crystal  space group  system  theory  remark  smallest-magnitude principal value of the ²⁹Si hyperfine tensor [MHz]  intermediate-magnitude principal value of the ²⁹Si hyperfine tensor [MHz]  ²⁹Si A-tensor eigenvalue of greatest magnitude [MHz]
alpha-quartz silica  No. 154  Hf–Zr complex (Hf_{Si}–Zr_{Si}), charge +1, spin 1/2, about C1 symmetry, nucleus: Si with 4 O at 1.61 Å, 4.21 Å from the atom with the most spin  HSE06  the isotropic part lacks core polarization  -0.38  -0.57  -1.25
4H-silicon carbide  -  Ga–Mg complex (Ga_{Si}–Mg_{Si}), 4H polytype, charge 0, spin 3/2, on the hexagonal site of Si and the quasi-cubic site of Si, about Cs symmetry, nucleus: Si with 4 C at 1.85 to 1.88 Å, 5.02 Å from the atom with the most spin, mean of 2 alike  HSE06  the isotropic part lacks core polarization  9.39  10.0  10.4
sinoite (disilicon dinitride oxide)  -  Al–O complex (Al_{Si}–O_{N}), charge -1, spin 1/2, about C1 symmetry, nucleus: Si with 1 O at 1.62 Å and 2 N at 1.74 to 1.75 Å, with the most spin  HSE06  this charge is never the stable one; the isotropic part lacks core polarization  -857  -857  -1036
diamond cubic Si  Fd-3m  Au on Si's site next to Sb on Si's site, charge -1, spin 1/2, about Cs symmetry, nucleus: Si with 3 Si at 2.32 to 2.37 Å and 1 Au at 2.37 Å, 2.37 Å from the atom with the most spin, mean of 2 alike  HSE06  the isotropic part lacks core polarization  -86.9  -88.4  -153